Simulation summary

| Compound | Space group | Case | Method | Remark | Result |
|---|---|---|---|---|---|
| CuAu-ordered AlGaAs2 | P-4m2 | - | MACE-MPA-0 (machine-learned potential) | - | energy of mixing from AlAs and GaAs in the F-43m structure -2.031 meV/atom |
| Cu2GaAlO4 | P-3m1 | neutral O vacancy (next to 3 Al and 1 Cu), 32-atom cell, from the pure elements | PBEsol | - | defect formation energy 5.73 eV |
| MoWSi4 | P2, no. 3 | Re-on-W substitution (site 2 of 2), 1 in 6 | MACE-MPA-0 (machine-learned potential) | - | substitution energy 0.22 eV |
| Hf2CN(110) | P4/mmm, no. 123 | 4.5 Å film | PBEsol | - | surface energy 1.97 J/m² |
| BiSb3Te6 | Cm, no. 8 | free-standing 2D crystal, 1 layer | PBE+D3(BJ) | - | ionization potential 5.01 eV |
| SnSSe | - | free-standing 2D crystal | PBE | doubtful | ionization potential 5.96 eV |
| ZnHg4SeTe4(11-20) | R3m, no. 160 | 9.0 Å film | r2SCAN | doubtful: it includes the strain energy of another functional's geometry | surface energy 0.14 J/m² |
| CsI (caesium iodide) | Fm-3m, no. 225 | Cl-on-I substitution, 1 in 16 | PBE | doubtful: it includes the strain energy of another functional's geometry | substitution energy -0.53 eV |